DFT results

1. Sn2GeSiO8 (space group Cmm2, no. 35), +2% biaxial strain in the (001) plane, other dimensions held: MACE-MPA-0 (machine-learned potential) energy relative to the unstrained cell 9.695 meV/atom, mean in-plane stress, positive in tension 6.801 GPa